{"formula": "freestanding (100)-oriented antipolar Pbca HfO2 thin film with a thickness of 6 cation layers", "case": "Miller indices based on a 10.0 × 5.2 × 5.0 Å unit cell, replacement of 3 O with 2 N, 1 such per 26 Å² cell on each surface", "xc": "LDA on r2SCAN+rVV10 geometries", "remark": "not checked against measurements; the bare film is only metastable", "energy change from the bare film (per 3 O replaced by 2 N, taking up NH3 and giving off H2O, negative if favorable) [eV]": 5.145}
{"formula": "a free-standing (001) film of 6 cation layers cut from polar orthorhombic (Pca21) ZrO2", "case": "polar axis c, with 1 × (F⁻ added on the positive face and O replaced by F on the negative face) per 27 Å² cell", "xc": "HSE06 on r2SCAN+rVV10 geometries", "remark": "not checked against measurements; rough, as the bare film leaves this phase", "energy change from the bare film (per pair of charges put on the faces, taking up HF and giving off H2O, negative if favorable) [eV]": -1.109}
{"formula": "unsupported 2-cation-layer Hf0.5Zr0.5O2 (001) slab cleaved from the monoclinic P21/c phase", "case": "interleaved Hf and Zr planes, each face modified by 2 replacement(s) of one O with 2 F per 27 Å² cell", "xc": "one-shot HSE06 on r2SCAN+rVV10 orbitals and geometries", "remark": "not checked against measurements; the bare film is only metastable", "energy change from the bare film (per O replaced by 2 F, taking up HF and giving off H2O, negative if favorable) [eV]": -2.298, "change in ionisation energy from the bare film (from the bulk band edge, mean of both faces) [eV]": 2.29}